formula & case & method & remark & result \\
\hline
pristine ruthenium (0001) substrate & Br atom (bonded to Ti, and to Ru of the surface; one of 2 alike) of intact adsorbed TiBr4, θ = 0.99 nm⁻² & PBEsol ΔSCF on r²SCAN+rVV10 geometries & not checked against measurements; partly dissociated, with a bond stretched by over 18% & ΔBE(Br 3d5/2) vs. Br bonded to Ti in TiBr$_{4}$(g) (adsorbate-free surface work function Φ added) -1.76 eV \\
bare NiSi(010), in the setting Pnma, whose b is the shortest axis & Br atom (bonded to Si of the surface) of adsorbed atomic Br, coverage 0.89 per nm² & PBEsol ΔSCF on r²SCAN+rVV10 geometries & not checked against measurements; the thin slab distorts; the surface is metastable, as it has a lower form & ΔBE(Br 3d5/2) vs. Br bonded to H in HBr(g) (adsorbate-free surface work function Φ added) -3.76 eV \\
pristine copper (111) substrate & Br atom (bonded to 3 Cu of the surface; one of 2 alike) of reacted GeBr4 (split into Br2Ge (on Cu) and 2 × Br (on Cu)), θ = 1.14 nm⁻² & RPBE ΔSCF on r²SCAN+rVV10 geometries & not checked against measurements; other products may be lower & ΔBE(Br 3d5/2) vs. Br bonded to Ge in GeBr$_{4}$(g) (adsorbate-free surface work function Φ added) -2.89 eV \\
amorphous SiO$_{2}$ with 4.1 OH groups/nm² & Br atom (bonded to Hf; accepting an H bond from O; one of 4 alike) of intact adsorbed HfBr4, θ = 0.69 nm⁻² & HSE06 ΔSCF on r²SCAN+rVV10 geometries & not checked against measurements; one small patch, and a learned potential made the glass; the surface is metastable, as it has a lower form & Br 3d5/2 core-level shift with respect to Hf-bound Br in gaseous HfBr$_{4}$ -1.74 eV \\
hydroxylated ($\bar{1}$11) surface of monoclinic HfO$_{2}$ with 2.3 terminal and 2.3 bridging OH groups per nm² & Br atom (in Br2Hf; bonded to Hf, and to Hf of the surface; accepting an H bond from O) of the adsorbed product of the step O-H* + O-HfBr3* → (O)2HfBr2* + HBr (earlier: HfBr4 binds at O-H and loses Br as HBr), θ = 0.76 nm⁻² & r²SCAN ΔSCF on r²SCAN+rVV10 geometries & not checked against measurements; the product may have lower forms & Br 3d5/2 core-level shift with respect to Hf-bound Br in gaseous HfBr$_{4}$ -2.43 eV; Br 3d5/2 XPS shift due to initial-state effects, relative to Hf-bound Br in HfBr$_{4}$ vapor -1.35 eV; final-state term of ΔBE(Br 3d5/2) vs. gas-phase HfBr$_{4}$ (reference Br bonded to Hf) -1.08 eV \\
hydroxylated alpha-phase Al$_{2}$O$_{3}$ (0001) with 15.3 × 10¹⁴ bridging OH groups per cm² & Br atom (bonded to B; accepting 2 H bonds from O; one of 3 alike) of intact adsorbed BBr3, θ = 0.73 nm⁻² & PBEsol ΔSCF on r²SCAN+rVV10 geometries & not checked against measurements; a bond of the surface opens & Br 3d5/2 core-level shift with respect to B-bound Br in gaseous BBr$_{3}$ -3.10 eV \\
(110) surface of molybdenum with a 2×1 superstructure of oxygen in threefold hollows at half-monolayer coverage & Br atom (bonded to Hf, and to 2 Mo of the surface; one of 2 alike) of intact adsorbed HfBr4, θ = 0.89 nm⁻² & r²SCAN ΔSCF on r²SCAN+rVV10 geometries & not checked against measurements; partly dissociated, with a bond stretched by over 18% & ΔBE(Br 3d5/2) vs. Br bonded to Hf in HfBr$_{4}$(g) (adsorbate-free surface work function Φ added) -2.13 eV; Br 3d5/2 initial-state shift vs. Hf-bound Br in HfBr$_{4}$(g), adsorbate-free surface work function added 0.38 eV; final-state relaxation contribution to the Br 3d5/2 chemical shift from bromine bonded to hafnium in the free HfBr$_{4}$ molecule, vacuum-referenced by adding the adsorbate-free surface's work function -2.51 eV \\
pristine tungsten (110) substrate & Br atom (bonded to Hf, and to 2 W of the surface; one of 2 alike) of intact adsorbed HfBr4, θ = 0.88 nm⁻² & r²SCAN ΔSCF on r²SCAN+rVV10 geometries & not checked against measurements; at best metastable, as a reacted form is lower & ΔBE(Br 3d5/2) vs. Br bonded to Hf in HfBr$_{4}$(g) (adsorbate-free surface work function Φ added) -1.51 eV; Br 3d5/2 initial-state shift vs. Hf-bound Br in HfBr$_{4}$(g), adsorbate-free surface work function added 1.03 eV; final-state relaxation contribution to the Br 3d5/2 chemical shift from bromine bonded to hafnium in the free HfBr$_{4}$ molecule, vacuum-referenced by adding the adsorbate-free surface's work function -2.54 eV \\